First-principles data

Ag2Au6Mn (001) (No. 12), 16.4 Å thick; HSE06 (remark: doubtful: it includes the strain energy of another functional's geometry); surface energy 1.01 J/m²
IrFeYSi2 (100) (No. 119), 8.0 Å thick; SevenNet-l3i5 (machine-learned potential); surface energy 1.72 J/m²
V2TiSi6 (001) (No. 21), 19.1 Å thick; SevenNet-l3i5 (machine-learned potential); surface energy 1.95 J/m²
SnPt4Sc5 (101) (No. 123), 12.8 Å thick; PBEsol; surface energy 1.70 J/m²
Co2CaSiP (100) (No. 107), 5.7 Å thick; MACE-MPA-0 (machine-learned potential); surface energy 1.55 J/m²
In3PAs2 (100) (No. 44), 8.5 Å thick; LAK (remark: doubtful: it includes the strain energy of another functional's geometry); surface energy 0.61 J/m²
BiNiTe (11-20) (No. 156), 8.0 Å thick; r2SCAN; surface energy 0.63 J/m²
GaMg3 (111) (No. 221), 10.0 Å thick; PBEsol; surface energy 0.63 J/m²